Task: estimate the r2SCAN result for MoSe₂ with Nb impurities at 10^20.67 cm⁻³, grown at 1100 °C under conditions corresponding to 0.7 on a scale from anion-poor (0) to anion-rich (1) (remark: an upper limit).
Answer: log10 of the compensating charge per cm³ 12

Task: estimate the r2SCAN result for GaP with Mg impurities at 10^16.9 cm⁻³, grown at 800 °C under conditions corresponding to 0.5 on a scale from anion-poor (0) to anion-rich (1) (remark: an upper limit).
Answer: log10 of the compensating charge per cm³ 12